{"formula": "Zr2O", "sg": "P-3m1, No. 164", "xc": "r2SCAN meta-GGA", "B_0 [GPa]": 172}
{"formula": "WNb2Ge2Si4", "sg": "C2/m, No. 12", "case": "ε_[001] = +3%, uniaxial", "xc": "vdW-DF3-opt1", "D(E) averaged from about 0.2 eV below to about 0.2 eV above E_F [states/eV per atom]": 0.284}
{"formula": "WTi2Al3", "sg": "Amm2, No. 38", "case": "ε_[001] = +2.4%, uniaxial", "xc": "SCAN+rVV10", "D(E) averaged from about 0.2 eV below to about 0.2 eV above E_F [states/eV per atom]": 0.643}
{"formula": "Ag3Cu3Ga2", "sg": "Pmmm, No. 47", "xc": "DFT (PBEsol)", "remark": "without LO-TO splitting", "maximum zone-center phonon frequency (no LO-TO splitting) [1/cm]": 206}